DFT results

At the DFT-r2SCAN level, an In atom (bonded to 5 O; 3.73 Å from the defect) at interstitial H (charge -1; as H on metal; nearest metals Ga at 1.6 Å, In at 2.6 Å, Zn at 2.7 Å, In at 3.4 Å and Ga at 3.6 Å) in a-InGaZnO₄ (low density, 4.75 g/cc) (remark: such values missed their lab check, which had only other elements; a learned potential made the glass; usually not the lowest form at this charge) shows a quadrupole coupling constant C_Q of ¹¹⁵In of -161 MHz and an asymmetry η_Q of the quadrupole coupling tensor of 0.64.